Simulation summary

Calculations on Mg_Ga-Mn_Ga in wurtzite gallium(III) nitride (charge 0, spin 3/2, about Cs symmetry) with PBEsol on HSE06 geometries yield a net spin on all the Ga atoms of 0.14 electrons, a net spin on all the Mg atoms of 0.01 electrons, a net spin on all the Mn atoms of 2.68 electrons and a net spin on all the N atoms of 0.17 electrons.
Calculations on a Se_O center in β-gallia (charge +1, spin 1/2, on the O site with 3 Ga at a mean 1.91 Å, about C1 symmetry) with PBEsol on HSE06 geometries (remark: this charge is never the stable one) yield a net spin on all the Ga atoms of 0.06 electrons, a net spin on all the O atoms of 0.47 electrons and a net spin on all the Se atoms of 0.48 electrons.
Calculations on O_P-V_Ga in zinc blende gallium(III) phosphide (F-43m, cubic) (charge 0, spin 1, about C3v symmetry) with HSE06 yield a net spin on all the Ga atoms of 0.17 electrons, a net spin on all the O atoms of 0.00 electrons and a net spin on all the P atoms of 1.83 electrons.
With DD-PBE0 on HSE06 geometries, we obtain for Ga_Zr-Hf_Zr in monoclinic zirconium oxide (charge 0, spin 1/2, about C1 symmetry) (remark: a lower, rearranged state exists) a net spin on all the Ga atoms of -0.01 electrons, a net spin on all the Hf atoms of 0.00 electrons, a net spin on all the O atoms of 1.03 electrons and a net spin on all the Zr atoms of -0.03 electrons.
Calculations on Ga on Sn's site next to a vacancy of O in rutile SnO2 (P42/mnm) (charge +2, spin 1/2, about Cs symmetry) with r2SCAN on HSE06 geometries yield a net spin on all the Ga atoms of -0.01 electrons, a net spin on all the O atoms of 1.03 electrons and a net spin on all the Sn atoms of -0.02 electrons.
Calculations on Ga_Si-Liᵢ in low quartz (silicon dioxide) (charge +1, spin 1/2, about C1 symmetry) with PBEsol on HSE06 geometries (remark: HSE06, which gave the structure, may spread the hole too far) yield a net spin on all the Ga atoms of 0.00 electrons, a net spin on all the Li atoms of 0.00 electrons, a net spin on all the O atoms of 1.02 electrons and a net spin on all the Si atoms of -0.02 electrons.
Calculations on vanadium substituting for gallium in IGZO (InGaZnO₄) (P2/m, monoclinic) (Ga and Zn ordered in rows, charge 0, spin 1, about Cs symmetry) with HSE06 yield a net spin on all the Ga atoms of 0.01 electrons, a net spin on all the In atoms of 0.01 electrons, a net spin on all the O atoms of 0.12 electrons, a net spin on all the V atoms of 1.85 electrons and a net spin on all the Zn atoms of 0.01 electrons.